## Hacac adsorbed on Pt(111), Hacac: acetylacetone (enol)
rev-vdW-DF2 results
shortest bond from adsorbate C to surface Pt: 2.15 Å
shortest bond from adsorbate O to surface Pt: 2.11 Å
longest C-C bond length within the adsorbate: 1.52 Å
longest C-O bond length within the adsorbate: 1.38 Å